DFT results

## hydroxylated (101) surface of α-cristobalite SiO2, 4.9 OH nm⁻², all single silanols, reaction O-Ni(acac)* + H2 → O-NiH* + Hacac (co-reactant's ligand exchange; following O-H* + Ni(acac)2 → O-Ni(acac)* + Hacac; the grafted Ni is bonded to one O and one OH of the surface), 1.63 nm² surface cell
r2SCAN+rVV10 results
remark: not checked against measurements
E_ads of the unreacted molecule (negative = bound): -0.09 eV
ΔE_rxn from the separated reactants to the separated products: 2.14 eV
reaction energy from separated reactants to separated products, best site found: 1.98 eV
reaction energy excluding product desorption (separated reactants to adsorbed products): 1.07 eV
energy required to desorb the gaseous product: 1.07 eV